Calculated properties

H/Si(001)-(2×1), reaction Si3H8(g) + H* → SiH3* + Si2H6(g) (exchange with a surface group; the molecule's Si atom gives one of its own H atoms to the leaving group, and takes the surface's) at a surface Ge atom next to Ge, lateral cell area of 2.36 nm² by ωB97M-V//r²SCAN+rVV10 with a CCSD(T) cluster correction (remark: not checked against measurements) -> activation barrier relative to the adsorbed state 2.11 eV, TS energy vs. separated reactants 1.51 eV, E$_{b}$,rev referenced to the adsorbed products 2.26 eV, overall reaction barrier, maximum energy rise from any state to a subsequent state, including product desorption 2.11 eV
wurtzite AlN with Zn on 12.5% of the cation sites and Hf on 12.5% of the cation sites, stress-free, one quasi-random Al36Zn6Hf6N48 cell, lowest unconstrained path found for polarization reversal in 48 formula units by DFT-r2SCAN (remark: not checked against measurements) -> barrier height for polarization switching 68.8 meV per formula unit
a 6-atom Ag cluster on bare Ge(100), with buckled dimers (p(2×2)), lowest form found, unreacted with the surface by HSE06+D3(BJ)//r²SCAN+rVV10 (remark: the same calculation in r2SCAN+rVV10 missed its lab check; may include a change of the surface itself; the program warned about an electronic state) -> average adatom–adatom binding energy per atom of the cluster, isolated-adatom reference (positive = attractive) 0.43 eV
the reaction SiH2I2* → SiH2I* + I* on Si/Ti-terminated C54-TiSi2(131) (axes a < b < c) by harmonic transition-state theory on RPBE//rev-vdW-DF2 (remark: an adsorbate has partly split; it probably has a faster way to split) -> log10 of the forward rate constant in s⁻¹ at 200 °C 11.7, log10 of the forward rate constant in s⁻¹ at 300 °C 11.9, log10 of the forward rate constant in s⁻¹ at 400 °C 12.0
SiHOH* dissociation to OH* + SiH* on Si-terminated WSi$_{2}$(112) (tetragonal phase) by RPBE//rev-vdW-DF2 -> activation energy from the adsorbed reactant 0.41 eV
(CH$_{3}$)$_{3}$CNH$_{2}$ on Cu(111) by optB88-vdW//rev-vdW-DF2 (remark: the same calculation in rev-vdW-DF2 missed its lab check) -> ΔE$_{ads}$ (negative for stable adsorption) -0.99 eV, formation energy relative to CH$_{4}$(g), NH$_{3}$(g) and H$_{2}$(g) 1.61 eV
gas-phase reaction Hf(MeCp)(OiPr)3 → Hf(MeCp)(OiPr)2 + OiPr by a collision-limit estimate on r²SCAN-D4//PBE0-D3(BJ) (remark: not checked against measurements) -> log10 of an upper bound on the high-pressure rate constant in s⁻¹ at 200 °C -29.9, log10 of an upper bound on the high-pressure rate constant in s⁻¹ at 300 °C -21.2, log10 of an upper bound on the high-pressure rate constant in s⁻¹ at 400 °C -15.0
HfO2 (Pca21), Mn on Hf's site by DFT-r2SCAN -> net atomic charge of Mn from Bader analysis, defect charge state +1 2.02 e, net atomic charge of Mn from Bader analysis, defect charge state 0 2.00 e, net atomic charge of Mn from Bader analysis, defect charge state -1 1.83 e, net atomic charge of Mn from Bader analysis, defect charge state -2 1.55 e
amorphous Si$_{42}$C$_{10}$O$_{64}$ cell representing H-free SiOC with 9 at.% C, reaction Si-C + H2 → Si-H + H-C of one molecule with one Si-C bond, attack at Si with 2 O and 2 C nearest neighbors, breaking a typical 1.92 Å bond to C, which has 4 Si neighbors and bond angles of 100°, 110° and 113° with that bond by rev-vdW-DF2 on r²SCAN+rVV10 geometries (remark: barely checked against measurements; the glass is a bond-switching model; other bonds change too; probably about 0.2 eV too low, to judge by coupled cluster on molecules) -> barrier height ΔE‡ relative to the infinitely separated molecule and glass 3.03 eV, E$_{a}$ (from the molecule's lowest state next to the bond) 1.52 eV
vacuum-separated Hf$_{0.5}$Zr$_{0.5}$O$_{2}$ (101) slab containing 5 cation planes and constructed from the tetragonal structure (space group P42/nmc), Miller indices referred to a 3.6 × 3.6 × 5.2 Å cell, alternating Hf and Zr planes, 5 H$_{2}$O adsorbed per 45 Å² cell on each surface by one-shot HSE06 on r²SCAN+rVV10 orbitals and geometries (remark: not checked against measurements; some molecules are loosely bound and turn easily; sensitive to the arrangement of H; the k-mesh can miss a band edge) -> E$_{vac}$ − E$_{CBM}$(bulk) at the surface with the higher vacuum level 0.93 eV, electron affinity from the bulk CBM at the surface with the lower vacuum level 0.04 eV
gas-phase dissociative ionization e⁻ + SnCl3(StBu) → SnCl3⁺ + StBu + 2 e⁻ by r²SCAN-D4//ωB97X-D3(BJ) (remark: not checked against measurements) -> minimum energy thermochemically required for the reaction at 0 K 11.46 eV
gas-phase reaction Sr(iPr-amd)2 + H2O → Sr(OH)(iPr-amd) + HiPr-amd, iPr-amd: N,N'-diisopropylacetamidinato by transition-state theory on r²SCAN-D4//PBE0-D3(BJ) (remark: not checked against measurements; the saddle lies below the separated products; the reactants first form a complex; the barrier from the reactants' complex may be much higher) -> log10 of the rate per molecule in s⁻¹ at a co-reactant partial pressure of 100 Pa and 200 °C 6.2, log10 of the rate per molecule in s⁻¹ at a co-reactant partial pressure of 100 Pa and 300 °C 6.8
amorphous 1:3:6 indium-gallium-zinc oxide, O atom (neighbours Ga at 1.85 Å (which has 3 O), Zn at 1.99 Å (4 O), In at 2.17 Å (5 O); 2.41 Å from the defect) at an O vacancy (charge 0; the missing O was bonded to 1 In, 2 Ga and 1 Zn; nearest metals Ga at 1.7 Å, Ga at 1.7 Å, Zn at 1.8 Å, In at 2.7 Å and Ga at 3.2 Å) by r²SCAN with a full core hole (remark: such values missed their lab check; a learned potential made the glass) -> O K-edge NEXAFS onset shift referenced to the same atom without the defect -0.28 eV, O K-edge XAS spectral centroid relative to that of the same atom in the absence of the defect -0.14 eV
gaseous HfClBr3, name: tribromochlorohafnium by ωB97M-V//ωB97X-D3(BJ) -> contribution of bromine 4p atomic orbitals to the molecular orbital that loses an electron on vertical ionization 100 %, RMS radius of the orbital vacated by vertical ionization 2.6 Å
a 5-atom Cu cluster on bare β-Si3N4(0001), lowest form found, unreacted with the surface by DFT-PBEsol (remark: the same calculation in r2SCAN+rVV10 missed its lab check; the program warned about an electronic state; the surface is metastable, as it has a lower form) -> average adatom–adatom binding energy per atom of the cluster, isolated-adatom reference (positive = attractive) 0.24 eV, energy required to detach a single atom from the cluster onto the bare surface as an isolated adatom 0.40 eV, formation energy per metal atom (reference: bulk metal) 0.23 eV, average binding energy per atom of the supported cluster, free-atom reference (positive = bound) 3.85 eV, splitting energy into 3-atom + 2-atom adsorbed clusters 0.71 eV
the gas-phase dissociative electron attachment e⁻ + Et2S2 → CH3CH2SS + C2H5⁻, parent molecule: diethyl disulfide by CCSD(T)//ωB97X-D3(BJ) (remark: not checked against measurements) -> minimum energy thermochemically required for the reaction at 0 K 2.71 eV